Calculated properties

Ga dangling bond (back-bonds to two As and one O) near Al2O3 on In0.5Ga0.5As(001) with a cation-terminated surface, 0.5 Å into the In0.5Ga0.5As from interface 2, the lower cation-terminated (001) face of In0.5Ga0.5As against Al2O3, total charge +1, reaction: Ga-H → bare Ga + H in a nearby bond; HSE (remark: one path at one site in one model; the bonds that change differ from those named; an end point may not be fully relaxed; the products have a lower arrangement; not checked against measurements); energy of the final state relative to the neutral passivated site alone and a hole at the valence edge of In0.5Ga0.5As 0.83 eV